Simulation summary

## intermediate of the gas-phase reaction Mo(N(CH3)2)4 + cyclo[NHSiH2NHSiH2] → Mo(NHSiH2NHSiH2N(CH3)2)(N(CH3)2)3, singlet, with both the old and the new bonds; second reactant: a molecular model of a silazane ring of two Si; surface modeled: silicon nitride
ωB97X-D3(BJ) results
remark: a structure keeps a stray imaginary mode
molar entropy at 298 K and 1 bar referenced to the isolated reactants: -212.0 J/(mol K)

## precursor complex in the gas-phase ligand metathesis of NiHCl with BH$_3$ giving NiH$_2$ and BH$_2$Cl, triplet electronic state
ωB97X-D3(BJ) results
molar entropy at 298 K and 1 bar referenced to the isolated reactants: -154.8 J/(mol K)
bond length d_Ni–B of the additional bond between the two reacting species: 1.90 Å
MBO(Ni–B) for the additional bond between reactants 1 and 2: 0.68
bond length d_Ni–H of the additional bond between the two reacting species: 1.78 Å
MBO(Ni–H) for the additional bond between reactants 1 and 2: 0.31
bond length d_H–B of the additional bond between the two reacting species: 1.28 Å

## gas-phase adduct of RuF5 with HBr preceding protonolysis to RuBrF4 and HF, quartet electronic state
ωB97X-D3(BJ) results
molar entropy at 298 K and 1 bar referenced to the isolated reactants: -126.4 J/(mol K)
sum of Hirshfeld atomic charges Σq over the fragment from reactant 1: -0.30 e
spin density summed over the first reactant's atoms: 3.00

## exit-channel complex of the protolysis ZrHF$_3$(g) + H$_2$(g) → ZrH$_2$F$_2$(g) + HF(g), multiplicity = 1
ωB97X-D3(BJ) results
molar entropy at 298 K and 1 bar referenced to the isolated reactants: -94.6 J/(mol K)
sum of Hirshfeld atomic charges Σq over the fragment from reactant 1: -0.06 e

## product complex of the gas-phase protolysis Rh(EtCp)(CO)2 + HBr → RhBr(CO)2 + EtCpH, singlet; EtCpH: 1-ethylcyclopentadiene
ωB97X-D3(BJ) results
molar entropy at 298 K and 1 bar referenced to the isolated reactants: -141.3 J/(mol K)
sum of Hirshfeld atomic charges Σq over the fragment from reactant 1: 0.28 e

## reactant-side complex on the gas-phase abstraction pathway from W(CH$_3$)$_6$ + H to W(CH$_2$)(CH$_3$)$_5$ + H$_2$, spin multiplicity 2
ωB97X-D3(BJ) results
molar entropy at 298 K and 1 bar referenced to the isolated reactants: -67.3 J/(mol K)
sum of Hirshfeld atomic charges Σq over the fragment from reactant 1: -0.01 e
spin density summed over the first reactant's atoms: 0.02

## the reactant complex of the gas-phase ligand exchange PtHF5 + AlH3 → PtH2F4 + AlH2F, triplet
ωB97X-D3(BJ) results
remark: a species has a lower, rearranged form
molar entropy at 298 K and 1 bar referenced to the isolated reactants: -153.0 J/(mol K)

## pre-reactive complex for the protonolysis reaction WOF$_4$ + CH$_3$SH → WO(CH$_3$S)F$_3$ + HF in the gas phase, multiplicity = 1
ωB97X-D3(BJ) results
molar entropy at 298 K and 1 bar referenced to the isolated reactants: -149.6 J/(mol K)
sum of Hirshfeld atomic charges Σq over the fragment from reactant 1: -0.23 e